Crystal	Symmetry	Case	experiment	Functional	Work function [eV]
(11-20) δ-Al3Ni2 surface	-	spin-restricted	-	r2SCAN meta-GGA	4.80
(010) orthorhombic BMo surface	-	-	-	r2SCAN meta-GGA	4.60
(111) AuCu3-type Sn3Y surface	Pm-3m	-	-	r2SCAN meta-GGA	3.94
(101) B2CRh2Y surface	I4/mmm	-	-	r2SCAN meta-GGA	3.23
(103) Ga2Pd2Y surface	I4/mmm	-	-	r2SCAN meta-GGA	4.29
C15 LaOs2	Fd-3m	(110) surface	-	r2SCAN meta-GGA	3.34
(111) LuOs2 surface	Fd-3m	-	-	r2SCAN meta-GGA	2.83
TaIr	P4/mmm	(112) surface	-	r2SCAN meta-GGA	3.93
(10-10) hcp Tc surface	-	-	Tc (P63/mmc): work function = 4.58 eV (polycrystal)	r2SCAN meta-GGA	4.48
B2 TiNi	Pm-3m	(211) surface, no spin	-	r2SCAN meta-GGA	3.79
(111) CdZr3 surface	Pm-3m	-	-	r2SCAN meta-GGA	4.04
(111) tetragonal IrTi surface	-	-	-	DFT (PBE)	3.56
YAu2Si2	I4/mmm	(103) surface	-	r2SCAN meta-GGA	4.44
(10-11) PdSi3Y2 surface	P6/mmm	-	-	r2SCAN meta-GGA	3.22
(111) L12 InMg3 surface	-	-	-	r2SCAN meta-GGA	3.79
(101) AlV2 surface	I4/mmm	-	-	r2SCAN meta-GGA	3.14
(114) Al3MoTi4 surface	I4/mmm	-	-	r2SCAN meta-GGA	4.46
(001) MgRuSi surface	Pnma	-	-	r2SCAN meta-GGA	3.96
(111) AcIr2 surface	Fd-3m	-	-	r2SCAN meta-GGA	2.75
(221) AlLa3 surface	Pm-3m	-	-	r2SCAN meta-GGA	2.73
(110) CuY surface	Pm-3m	-	-	r2SCAN meta-GGA	3.26
YPd	Pm-3m	(110) surface	-	r2SCAN meta-GGA	3.21
CsCl-type LaIn	Pm-3m	(111) surface	-	r2SCAN meta-GGA	3.43
(100) C15 Ir2Lu surface	-	-	-	r2SCAN meta-GGA	4.02